DFT results

When beta-SeO2 [Pmc21] is calculated with diffusion Monte Carlo on cohesion (with LDA's fixed nodes), the diffusion Monte Carlo cohesive energy is 3.26 eV atom⁻¹.
When monoclinic Cs2BaI4 [C2, no. 5] is calculated with diffusion Monte Carlo on cohesion (with LDA's fixed nodes), the diffusion Monte Carlo cohesive energy is 3.17 eV atom⁻¹.
When rhombohedral NaAl(CO3)2 [R-3, no. 148] is calculated with diffusion Monte Carlo on cohesion (with LDA's fixed nodes), the diffusion Monte Carlo cohesive energy is 5.76 eV atom⁻¹.
We ran diffusion Monte Carlo on cohesion (with LDA's fixed nodes) on tetragonal Be4As2Te [P4_2/nmc, no. 137] and found that its diffusion Monte Carlo cohesive energy is 3.35 eV atom⁻¹.